crystal	space group	case	theory	remark	result
NH₃ adsorbed on the Ru(101̄5) surface	-	-	detailed balance with unit sticking on rev-vdW-DF2	this method missed its lab check on binding energies	log10 of the desorption rate constant in s⁻¹ (200 °C) 1.7; log10 of the desorption rate constant in s⁻¹ (300 °C) 4.0; log10 of the desorption rate constant in s⁻¹ (400 °C) 5.6
a-InZnO (In:Zn = 1:3)	-	random O atom, in the absence of defects	r²SCAN with half a core hole	such values missed their lab check; a learned potential made the glass	onset of the O K-edge absorption (where the cross-section reaches 0.25 Mb, with 1 eV broadening, calibrated to ZnO's measured peak, mean over the 11 sites where it's bonded to 1 In and 3 Zn) 531.67 eV; onset of the O K-edge absorption (where the cross-section reaches 0.25 Mb, with 1 eV broadening, calibrated to ZnO's measured peak, mean over the 6 sites where it's bonded to 4 Zn) 532.03 eV; centroid of the O K-edge absorption (over 528 to 548 eV, with 1 eV broadening, calibrated to ZnO's measured peak, mean over 32 sites) 538.66 eV; centroid of the O K-edge absorption (over 528 to 548 eV, with 1 eV broadening, calibrated to ZnO's measured peak, lowest of 32 sites) 538.15 eV; centroid of the O K-edge absorption (over 528 to 548 eV, with 1 eV broadening, calibrated to ZnO's measured peak, highest of 32 sites) 539.35 eV; scatter (1σ) of the centroid of the O K-edge absorption (over 32 sites) 0.25 eV
a parallel bilayer of GaSe-type AlTe on InSe in AbbA AbbA stacking	-	sites lettered from the bottom, anions in capitals, strained to a common lattice	r²SCAN+rVV10	not checked against measurements	energy relative to AbbA BccB stacking 81.83 meV per unit cell; interlayer spacing between the facing atomic planes 4.101 Å; electrostatic potential step (vacuum above minus below) 62.0 mV
loss of one Br atom from adsorbed MoBr₄ to the Mo(110) surface, leaving MoBr₃* and Br*, at a nitrogen precoverage of 8.0 atoms per nm²	-	periodic surface cell of 1.12 square nanometres	harmonic transition-state theory on r²SCAN+rVV10//rev-vdW-DF2	the same calculation in rev-vdW-DF2 missed its lab check on clean surfaces' barriers; the saddle has no imaginary mode on a rigid slab; the layer rearranges into a higher form than its reference, and a lower one may exist	log10 of the reaction probability per collision from the gas (300 °C, if the layer doesn't block it) 0.0
cyclo-CH(Si)CHCHCHCH adsorption structure on CoSi(100) with Co/Si surface termination	-	-	r²SCAN+rVV10//rev-vdW-DF2	the same calculation in rev-vdW-DF2 missed its lab check; the slab's lower magnetic state isn't used	formation energy (against SiH4(g), CH4(g) and H2(g)) 5.10 eV
CH₃CH₂CH₂CH on Al/Sc-terminated Al₃Sc(111)	-	-	rev-vdW-DF2	-	net Bader charge on the adsorbate -1.36 e; work function change on adsorption (one adsorbate per 1.16 nm²) -0.40 eV; highest harmonic wavenumber of the adsorbate 3012 cm-1
4-layer stack of H-MoTe2 in AbA BcB CaC AbA stacking	-	sites labeled bottom to top, uppercase for anions and lowercase for cations	optB86b-vdW	not checked against measurements	mean electrostatic potential at layer 2's atoms minus layer 1's (from the bottom) -46.6 mV; mean electrostatic potential at layer 3's atoms minus layer 2's (from the bottom) -57.2 mV; mean electrostatic potential at layer 4's atoms minus layer 3's (from the bottom) -63.8 mV
otherwise unpassivated Si(001)-(2×1)	-	reaction CH2* → CH* + H* (decomposition of an adsorbed fragment; the group's H moves to a surface Si atom that is two bonds from its site) bridging the two atoms of one dimer (Si and Si), 2.36 nm² simulation cell	r²SCAN+rVV10	this method missed its lab check on barriers	activation barrier 2.27 eV; reverse barrier 1.68 eV
Cs	P63/mmc	-	PBEsol + Boltzmann transport with electron-phonon scattering	-	phonon-limited resistivity at 295 K (along a) 27.0 μΩ cm; phonon-limited resistivity at 295 K (along c) 25.5 μΩ cm; phonon-limited resistivity at 295 K (from the conductivity's mean over directions) 26.5 μΩ cm; electron mean free path at 295 K, as ρλ over the phonon-limited resistivity 11.4 nm
amorphous In-Ga-Zn-O (In:Ga:Zn = 2:3:1)	-	In atom (bonded to 6 O at 2.04 to 2.33 Å), non-defective cell, melt-quench realization 1	HSE06 on r²SCAN geometries	such values missed their lab check, which had only other elements; a learned potential made the glass; the sign means little, as η is near 1	quadrupole coupling C_Q of ¹¹⁵In -171 MHz
dried a-SiO₂ slab with a free OH coverage of 1.4 nm⁻² and strained Si exposed at the surface	-	O atom (bonded to C and Hf, and to Si of the surface; O-C 1.44 Å, O-Hf 2.14 Å, O-surface Si 1.75 Å) of intact adsorbed Hf(OMe)4, adsorbed at a surface density of 0.69 × 10¹⁴ per cm²	HSE06 ΔSCF on r²SCAN+rVV10 geometries	its lab check passed, but had no case like this; one small patch, and a learned potential made the glass; the surface is metastable, as it has a lower form; at best metastable, as a reacted form is lower	core-level O 1s binding energy (from the vacuum level of the adsorbate-free surface, calibrated to one measured line) 539.42 eV; core-level O 1s binding-energy shift (relative to the substrate's own line) 1.26 eV
BuNH2 adsorbed on bare Cu2O(111)	-	molecularly adsorbed at 0.81 per nm²	HSE06-D3//r²SCAN+rVV10	-	adsorption energy (negative if bound) -2.19 eV
α-Al₂O₃	R3̄c	Cu-for-Al substitution, off-site Cu, q = -2, direction-averaged, carrier scattering not included	PBEsol (partly with r²SCAN force constants) + T-matrix and Boltzmann transport	the same calculation in r2SCAN missed its lab check on dopants that give free carriers; the defect's scattering is probably a little low; may not be converged in the phonon mesh	lattice thermal conductivity at 300 K (1e17 defects/cm³) 36.4 W/(m K); lattice thermal conductivity at 300 K (1e18 defects/cm³) 36.2 W/(m K); lattice thermal conductivity at 300 K (1e19 defects/cm³) 34.5 W/(m K); lattice thermal conductivity at 300 K (1e20 defects/cm³) 26.2 W/(m K); lattice thermal conductivity at 300 K (1e21 defects/cm³) 12.5 W/(m K)
the gas-phase reaction WO2(OEt)2 → WO2(OEt) + OEt	-	-	CCSD(T)//PBE0-D3(BJ)	not checked against measurements	bond dissociation enthalpy at 298 K 449.7 kJ/mol
amorphous InGaZnO4 of low density (5.53 g/cm³)	-	O atom (bonded to 3 In; 3.75 Å from the defect) at an O vacancy (charge +2; the missing O was bonded to 2 In and 1 Zn; nearest metals Zn at 2.8 Å, In at 2.9 Å, Zn at 3.2 Å, In at 3.3 Å and Ga at 3.6 Å)	r²SCAN	such values missed their lab check; a learned potential made the glass	quadrupole coupling C_Q of ¹⁷O 4.63 MHz; field-gradient asymmetry η 0.39
Hf(NMe2)4 adsorbed on β-Si3N4(0001) with 6.0 NH2 and 6.0 NH per nm²	-	molecularly adsorbed at 0.67 per nm²	RPA@PBEsol//r²SCAN+rVV10	not checked against measurements	adsorption energy (negative if bound) -0.60 eV
a-InZnO (In:Zn = 5:1)	-	O atom (bonded to 3 In at 2.00 to 2.09 Å), non-defective cell, melt-quench realization 2	LAK on r²SCAN geometries	such values missed their lab check; a learned potential made the glass	quadrupole coupling C_Q of ¹⁷O 4.03 MHz
monoclinic (P21/c) Hf0.5Zr0.5O2 with La on 12.5% of the cation sites, Ge on 6.25% of the cation sites and compensating vacancies on 3.12% of the O sites	-	stress-free, one quasi-random Hf13Zr13La4Ge2O62 cell	r²SCAN+rVV10	not checked against measurements	shortest edge of the pseudocubic cell 5.165 Å; middle edge of the pseudocubic cell 5.208 Å; longest edge of the pseudocubic cell 5.320 Å
Si₃N₄/Si(001)	-	N atom (bonded to 4 Si at 1.79 to 1.97 Å; 1.9 Å into the amorphous Si3N4 from the interface) in a stack	HSE	one small model of the interface	intrinsic-atomic-orbital (IAO) charge of N (ground state) -0.98 e
gaseous [Al(NMe2)3]2	-	name: tris(dimethylamido)aluminium dimer	binary-encounter-Bethe (BEB) theory on Hartree-Fock orbitals with an ωB97M-V threshold	not checked against measurements	total electron-impact ionization cross section at 50 eV 47.5 Å²; total electron-impact ionization cross section at 70 eV 50.8 Å²; total electron-impact ionization cross section at 100 eV 49.6 Å²; total electron-impact ionization cross section at 200 eV 39.5 Å²; total electron-impact ionization cross section at 500 eV 23.2 Å²; total electron-impact ionization cross section at 1000 eV 14.1 Å²
W (110), bare	-	reaction SiH2(NEt2)2 → SiH(NEt2)2* + H* (SiH2(NEt2)2 = bis(diethylamino)silane) at a full inhibitor layer of aniline (bound by aniline → C6H6N* + ½ H2; 2.0 per nm²), 1.48 nm² slab cell, gas phase at 10 Pa	transition-state theory on rev-vdW-DF2//r²SCAN+rVV10	not checked against measurements; from a constrained structure, not a true saddle; with estimated vibrations	log10 of the reverse rate constant in s⁻¹ (250 °C) 10.3; log10 of the reaction probability per collision (250 °C) 0.0
gaseous Ti(SiCl3)Cl3⁺	-	doublet, rearranged, cation of: trichloro(trichlorosilyl)titanium	ωB97X-D3(BJ)	-	Hirshfeld charge on the Ti atom 0.44 e; Hirshfeld spin population on the Ti atom 0.95
CuI	P63mc	-	RPBE//rev-vdW-DF2	not checked against measurements	harmonic enthalpy of formation at 298 K (from solid Cu and I2 gas at 1 bar) -0.143 eV/atom
bare C54-TiSi2(001)	-	surface Ti atom (bonded to 8 Si, and to F of the adsorbate; 0.2 Å above the adsorbate-free surface's top heavy atom) beside reacted octafluorocyclobutane (split into F (on Ti), C4F5 (on Ti) and 2 × F (on Si and Ti)), coverage 0.64 per nm²	r²SCAN+rVV10	the thin slab distorts; the surface is metastable, as it has a lower form; other products may be lower	shortest bond length Ti-Si 2.62 Å; longest bond length Ti-Si 2.90 Å; bond length Ti-F (to the adsorbate) 1.79 Å